First-principles data

- Hf3CoGe3 (space group C2/m): r2SCAN bulk elastic modulus 154 GPa
- B20 RuGe (space group P213): r2SCAN formation enthalpy -0.25 eV/atom
- Ta4C3 (space group R3m): Eliashberg theory (on r2SCAN's linear response, with PBEsol's spin-orbit correction) Sommerfeld constant from r2SCAN with any spin-orbit coupling correction included 3.06 mJ/(mol K²), anisotropic Eliashberg Tc with the r2SCAN functional (incl. SOC correction, if any) 0.0 K, λ 0.21, Tc (isotropic Migdal–Eliashberg) 0.0 K, electron–phonon coupling constant times mean square phonon energy (r2SCAN, including any spin–orbit correction) 380 meV², r2SCAN logarithmically averaged phonon energy ħω_log, with the spin-orbit coupling correction if any 24.3 meV
- lutetium tellurate (space group P4_2/mnm): strained cells' stresses (r2SCAN) longitudinal (P-wave) modulus fed into AMSET 291 GPa